First-principles data

When self-trapped holes (a peroxide at charge +2) in amorphous Ga-Zn oxide (Ga:Zn = 2:1) is calculated with HSE (remark: a learned potential made the glass; not checked against measurements, and a related check on crystals missed), the standard deviation over sites at the top of the valence band of the transition level (+2/0) is 0.16 eV and the standard deviation over sites at the top of the valence band of the transition level above valence band (+2/0) is 0.21 eV.